Within HSE06, a substitutional bromine impurity (Br_C) in cubic diamond (C) (charge +1) (remark: from a small supercell, whose images affect the defect strongly) is found to have a radial distance R of the 3 nearest C atoms from Br of 1.82 angstrom and a d(Br–C) for the 4th nearest C atom of 1.94 angstrom.